Calculated properties

HSEsol predicts that rhombohedral Nb₂Mo₃ [R3̄m, #166] has an average volume per atom of 16.0 A^3/atom. PET-OMAD-S (machine-learned potential) predicts that Si4Ge3Sn [Cm] (-1% biaxial strain in the (001) plane) has a lowest optical phonon frequency at Γ (imaginary shown as negative) of 36.04 cm-1. DFT-r2SCAN predicts that trigonal Sn₄Ge₇Si [P3m1, #156] has a unit-cell parameter a of 4.186 Å, a lattice parameter c of 20.94 Å, a ρ_calc of 5.285 g cm⁻³, a mean distance to the closest neighbouring atom of 2.547 Å, a shortest Sn nearest-neighbour distance of 2.600 Å and a longest center-to-vertex distance in the Sn coordination polyhedron of 2.733 Å. DFT (LDA) predicts that tetragonal Hf₂CO [P4/nmm, #129] (in the unit cell of Hf₂CN) has a density of states within about 0.2 eV of the Fermi energy of 0.318 states/eV per atom.